r2SCAN meta-GGA gives an O vacancy with 2 Al substituting for 2 adjacent Hf near the monoclinic HfO2(001)/amorphous SiO2 interface (z = 0.2 Å into m-HfO2, with z = 0 at interface 1) (remark: one site in one model; includes a wider rearrangement of the stack; the same calculation in HSE06 missed its lab check) a Fermi level above the monoclinic HfO2 VBM at which charge states -1 and -2 have equal formation energy of 3.62 eV.